* BaPt4In (F-43m): GGA-PBEsol bulk modulus K 147 GPa